1. Sc₃Si₄Bi₃ [P4/mmm]: r2SCAN+rVV10 (remark: the magnetic order is undecided) magnetization M 0.00 Bohr magnetons per atom